| Formula | Space group | Functional | Volume per atom [Å³/atom] |
|---|---|---|---|
| Ni3CoScAs4 | Pm | r2SCAN+rVV10 | 15 |